Calculated properties

Compound, Symmetry, System, Method, Remark, top zone-centre optical mode [1/cm]
Ba2RhPd, No. 160, under uniaxial strain of +2.25% in the [1-100] direction, HSE06 hybrid DFT, without LO-TO splitting, 204
CoPdNi4, No. 156, -, PET-OMat-S (machine-learned potential), without LO-TO splitting, 288
ordered NaGaSe1.5Te0.5, No. 5, -, DFT (PBEsol), without LO-TO splitting, 249
Ni6Ga4MgAl, No. 139, -, DFT (PBEsol), without LO-TO splitting, 343
LaTaNbAu2, No. 119, -, PET-OMAD-S (machine-learned potential), without LO-TO splitting, 183
Ti2Zr4B3C, No. 5, -, DFT (PBEsol), without LO-TO splitting, 598
NbFeSb, No. 216, "(001) biaxial strain, ε = -2%", DFT (PBEsol), without LO-TO splitting, 286
Mg2Hg2S3Te, Cmmm, -, AM05, without LO-TO splitting, 238
ordered PbCdS1.5Te0.5, No. 8, under uniaxial strain of +1.6% in the [010] direction, PET-MAD-S 1.6 (machine-learned potential), "doubtful: the cells may differ in a second way, such as a distortion that only some of them made, so their differences needn't come from the stated change; without LO-TO splitting", 234
Cd2SrO3, No. 164, -, r2SCAN meta-GGA, without LO-TO splitting, 462
Pb7S2Se3Te2, R3m, -, PET-OMAD-S (machine-learned potential), without LO-TO splitting, 225
Sc3MgIn2, No. 123, -, PET-OMat-S (machine-learned potential), without LO-TO splitting, 252
ordered ZnGa0.5Al0.5, No. 12, -, HISS, without LO-TO splitting, 260
Ba2AgAu4Sb3, P-4m2, -, PET-OMAD-S (machine-learned potential), without LO-TO splitting, 163
Gd2BiO2, No. 139, "(001) biaxial strain, ε = +2%", r2SCAN meta-GGA, without LO-TO splitting, 483
LaIBr2, No. 36, "+2% strain along [100], no Poisson relaxation", r2SCAN+D3(BJ), without LO-TO splitting, 161